First-principles data

When V₂WNbO₈ (Cmm2, No. 35) (+2.4% biaxial strain in the (100) plane, other dimensions held) is calculated with PBEsol, the mean density of states in a window of roughly ±0.4 eV centred on EF is 0.478 states/eV per atom, the spin polarisation of the electronic states near the Fermi level is 26.63 %, the largest atomic spin magnetic moment is 1.715 μ_B, the E_strained − E_unstrained is 21.19 meV atom⁻¹ and the ⟨σ∥⟩ (tension positive) is 10.85 GPa.
When In₄SbAlN₆ (P3m1, No. 156) (on the lattice of In4GaAlN6) is calculated with PW91, the mean density of states in a window of roughly ±0.4 eV centred on EF is 0.163 states/eV per atom.
We ran PBE on Ni₃CoSi₈ (Cmmm, No. 65) (+1% uniaxial strain along [001]) and found that its mean density of states in a window of roughly ±0.4 eV centred on EF is 0.216 states/eV per atom, its E_strained − E_unstrained is 0.661 meV atom⁻¹ and its σ (uniaxial, tension positive) is 1.776 GPa.
We ran LDA on V₃WSe₇Te (P3m1, No. 156) (on the lattice of WMo3Se7Te) and found that its mean density of states in a window of roughly ±0.4 eV centred on EF is 0.548 states/eV per atom, its spin polarisation of the electronic states near the Fermi level is -11.17 % and its largest atomic spin magnetic moment is 0.569 μ_B.
When Sn₄TaS₁₀ (P-3m1, No. 164) is calculated with r2SCAN, the mean density of states in a window of roughly ±0.4 eV centred on EF is 0.160 states/eV per atom.
We ran PBE on TaW3Si8 (Pmmm) (+3% biaxial strain in the (001) plane) and found that its mean density of states in a window of roughly ±0.4 eV centred on EF is 0.225 states/eV per atom, its E_strained − E_unstrained is 34.08 meV atom⁻¹ and its ⟨σ∥⟩ (tension positive) is 12.34 GPa.
We ran r2SCAN on CrMo₃N₄ (P-3m1, No. 164) and found that its mean density of states in a window of roughly ±0.4 eV centred on EF is 0.553 states/eV per atom.
We ran optB88-vdW on Pt2SSe3 (P2/m) (-1.5% uniaxial strain along [010]) (remark: doubtful: the average over energy may be far from the value at the Fermi level itself, and can even change the other way) and found that its mean density of states in a window of roughly ±0.4 eV centred on EF is 0.223 states/eV per atom.
When GaSi₁₁ (Cm, No. 8) is calculated with PBEsol (remark: doubtful), the mean density of states in a window of roughly ±0.4 eV centred on EF is 0.311 states/eV per atom.
When Pt₃VSSe₇ (P3m1, No. 156) is calculated with rev-vdW-DF2, the mean density of states in a window of roughly ±0.4 eV centred on EF is 0.387 states/eV per atom, the spin polarisation of the electronic states near the Fermi level is 55.50 % and the largest atomic spin magnetic moment is 1.520 μ_B.
When ordered W₀.₃₇₅Mo₀.₆₂₅N (P3m1, No. 156) is calculated with MS2, the mean density of states in a window of roughly ±0.4 eV centred on EF is 0.357 states/eV per atom.
We ran r2SCAN on ordered Hf₀.₃₇₅Zr₀.₆₂₅N (P3m1, No. 156) and found that its mean density of states in a window of roughly ±0.4 eV centred on EF is 0.247 states/eV per atom and its ΔE relative to the P-6m2 ordered structure (38% unlike pairs) is 0.832 meV atom⁻¹.